compound	space group	case	theory	remark	activation energy for net-transport (non-tracer) diffusion of Hf along the c axis at 300 °C [eV]	log₁₀ of the c-axis Hf diffusivity for net mass transport (not the tracer diffusivity) in cm²/s at 100 °C	log₁₀ of the c-axis Hf diffusivity for net mass transport (not the tracer diffusivity) in cm²/s at 300 °C	log₁₀ of the c-axis Hf diffusivity for net mass transport (not the tracer diffusivity) in cm²/s at 400 °C	Arrhenius pre-exponential term for net Hf transport diffusivity along [001], not tracer diffusivity [cm²/s]	activation volume for net-transport (non-tracer) diffusion of Hf along the c axis [atomic volumes]
Al₃Hf	I4/mmm	D0_22 structure, 0.2 at.% excess Al	r2SCAN + transition-state theory with r2SCAN vibrations	this method missed its lab check on diffusion in compounds; a lower path may exist	4.92	-68.1	-45.0	-38.5	0.02	1.17